| formula | symmetry | system | functional | remark | result |
|---|---|---|---|---|---|
| CaHgSn(10-10) surface | P6_3mc, hexagonal | 12.5 Å thick film | PBEsol | doubtful | WF 4.21 eV |
| Hf2ZrNbN4 | P4/mmm, tetragonal | - | r2SCAN | - | unit-cell parameter a 4.505 Å; unit-cell edge length c 4.509 Å |
| Ta3Au2 | I4/mmm | (001) surface, 15.2 Å film | PBEsol | - | WF 5.00 eV |
| wurtzite-stannite Cu2CdSiSe4 | - | Ru_Cd, 1/4 substitution | r2SCAN | - | substitutional energy 2.98 eV |
| FePtCu2(100) surface | I-4m2, tetragonal | 3.7 Å thick film | r2SCAN | doubtful | spin polarization near E_F -56.90 % |
| Co2AuTe4 | I4_1/amd, tetragonal | H_i^0, supercell of 28 atoms | HSE12s | - | DOS near E_F (about ±0.4 eV) 0.214 states/eV per atom |
| Pd6AuSn | P-6m2 | - | PET-MAD-S 1.6 (machine-learned potential) | - | bulk modulus 157 GPa |
| MgSb2F8 | - | neutral F vacancy (site 1 of 3) in a sheet, 33-atom cell, from the pure elements | r2SCAN | - | ΔE_f 4.94 eV |